When the reaction Ru(acac)2(CO)2* + O* → Ru(acac)2(CO)* + CO2* on Ru(10-15) (acac: acetylacetonate) is calculated with optB88-vdW//rev-vdW-DF2 (remark: the same calculation in rev-vdW-DF2 missed its lab check; a lower path, on which other bonds change too, may exist; the barrier may be far too high, as the path may not begin at the reactant's lowest pose; only an estimate, as no saddle converged), the activation barrier from the separately adsorbed reactants is 1.74 eV. We ran PBEsol ΔSCF on r²SCAN geometries on substitutional Y on the Al site paired with the H interstitial in AlN (charge -1, atom: N with 3 Al at 1.82 to 1.88 Å and 1 Y at 2.18 Å, 2.2 Å from the defect) (remark: such values missed their lab check) and found that its core-level N 1s binding-energy shift (relative to the perfect crystal) is -1.27 eV. We ran RPBE on r²SCAN geometries on substitutional Co on the Ir site in IrSi (Pnma) (chemical potentials bounded by the elemental phases or spontaneous vacancy formation, competing compounds not considered) (remark: not checked against measurements) and found that its solution energy (Ir-rich, Co from bulk Co) is 0.42 eV and its solution energy (Si-rich, Co from bulk Co) is -0.90 eV. We ran DFT-HSE06 on an interfacial N dangling bond backed by two Si and one Ga, with F added, in Si3N4 on the polar faces of GaN (amorphous Si3N4 on GaN(0001) (Ga face), interface no. 1, 1.3 Å from the interface into the Si3N4) (remark: one site in one model; shallow levels aren't counted; a lower structure may be missing; the passivant also bonds to other atoms; the passivant doesn't stay bonded at the defect; the defect moves or rebonds away from this site) and found that its stable charge with the Fermi level at the VBM of GaN is 0.00 e and its stable charge with the Fermi level at the CBM of GaN is -2 e.